With r2SCAN meta-GGA, we obtain for InTe2 [P-3m1] (+1% biaxial strain in the (001) plane) a DOS near E$_F$ (about ±0.2 eV) of 0.549 states/eV per atom.

Calculations on cubic Sn$_3$Y with DFT-LDA (remark: doubtful) yield a DOS near E$_F$ (about ±0.2 eV) of 0.491 states/eV per atom.

With DFT (PBEsol), we obtain for AuLa$_2$Ge$_3$Si$_3$ [Amm2] a DOS near E$_F$ (about ±0.2 eV) of 0.274 states/eV per atom.

With DFT-LDA, we obtain for Ge$_5$C$_3$ [P3m1] (at 8 GPa) a DOS near E$_F$ (about ±0.2 eV) of 0.297 states/eV per atom.